First-principles data

| formula | symmetry | system | theory | remark | result |
|---|---|---|---|---|---|
| Mg2TiIn3S8 | R-3m | Bi substituting for Mg, 1 in 4 | DFT-HSE06 | - | substitution energy 4.22 eV |
| monoclinic HfIn2O7Si | Cm | - | DFT-r2SCAN | doubtful: the cell and its end members may not have kept one structure | energy of mixing from In2Hf2O7 and In2Si2O7 in the C2/m structure 4.512 meV/atom |
| TaW6Al | P4/mmm | neutral Al vacancy, 32-atom cell | DFT-r2SCAN | - | density of states within about 0.4 eV of the Fermi level 0.676 states/eV per atom |
| triclinic Pb7S2Se2Te3(100) slab | P-1 | 8.9 Å thin film | r2SCAN+rVV10 | - | electron affinity 4.09 eV |
| monoclinic Ge2La3Pt4 | C2/m | - | DFT-PBEsol | without LO-TO splitting | highest zone-center phonon 238 cm⁻¹ |
| cubic PtSnTi6 | Pm-3 | - | DFT-HSE06 | - | density of states within about 0.4 eV of the Fermi level 0.589 states/eV per atom |
| L21 AlCo2Fe | - | point defect Si_{Al}, substituted fraction x = 1/8 | r2SCAN+rVV10 | - | net spin moment of the cell 41.01 μB; largest spin moment on one atom 2.971 μB |
| rhombohedral AsISr2(11-20) slab | R-3m | 18.2 Å thin film | EV93 | - | ionization energy 3.21 eV |
| Hf3NbAl2C2 | P3m1 | Pb substituting for Al (next to 6 Al, 3 Hf and 3 Nb), 1 in 8 | DFT-r2SCAN | - | substitution energy 0.34 eV |
| tetragonal Cu8Se(100) slab | I4/mmm | 11.7 Å thin film | optPBE-vdW | doubtful: the cells may differ in a second way, such as a distortion that only some of them made, so their differences needn't come from the stated change | work function 5.07 eV |
| MgCoB | P4/nmm | - | DFT-PBEsol | - | density of states within about 0.2 eV of the Fermi level 0.219 states/eV per atom; shear modulus (Hill average) 80.45 GPa; Young's modulus (Hill average) 193.3 GPa; elastic constant C11 243.5 GPa; elastic constant C12 79.68 GPa; elastic constant C13 72.70 GPa |
| trigonal AgAl2Au2Mg(10-10) slab | P-3m1 | 11.6 Å thin film | DFT-r2SCAN | doubtful | density of states within about 0.2 eV of the Fermi level 0.280 states/eV per atom |
| rhombohedral GaRu2Sc4Zn | R-3m | - | DFT-PBEsol | - | volume 16.9 Å³ per atom |
| monoclinic PtSe8Sn2Zr | C2 | - | r2SCAN+rVV10 | - | electron effective mass 0.70 electron masses |
| orthorhombic Ge2Ni2Pd4Si | Amm2 | - | DFT-PBEsol | - | volume 13.4 Å³ per atom |
| TeZr3 | - | thin (110)-oriented layer, ~10 Å thick, outermost Te replaced by Se | DFT-r2SCAN | - | work function 3.63 eV |